Simulation summary

[HSE06 on r2SCAN geometries] Ge (Fd-3m) with Se on 1.56% of the Ge sites (6.8×10²⁰ cm⁻³), periodic array of neutral dopants, at the undoped r2SCAN lattice, no spin-orbit coupling, conduction band edge taken at L (remark: not checked against measurements; a negative gap means that bands overlap; its carriers are neither clearly free nor bound): computed eigenvalue gap between occupied and empty bands of the doped system on the k-mesh used = -0.018 eV
[HSE06 on r2SCAN geometries] MgZnO2 (Pmc2₁) with 12.5% Hf substitution for Zn (2.6×10²¹ cm⁻³), long-range-ordered alloy, regularly spaced neutral dopants, constrained to the pristine r2SCAN cell, no SO coupling (remark: not checked against measurements; the host is distorted throughout the cell): computed eigenvalue gap between occupied and empty bands of the doped system on the k-mesh used = 2.024 eV